HSE06 predicts that a potassium substitutional on gallium (KGa) in hexagonal GaN (charge 0, spin 1, about Cs symmetry, nucleus: Ga with 4 N at 1.93 to 1.94 Å, 1.94 Å from the atom with the most spin, mean of 2 alike) (remark: the isotropic part lacks core polarization) has an isotropic hf interaction constant a of ⁶⁹Ga of -46.7 MHz and a ⁶⁹Ga anisotropic hyperfine parameter b (A∥ = a + 2b) of -0.53 MHz.